* orthorhombic PdBiSb [Pmn2_1]: r2SCAN+rVV10 mean Bader basin volume (Pd) 20.4 Å³, mean Bader basin volume (Bi) 27.8 Å³, mean Bader basin volume (Sb) 26.6 Å³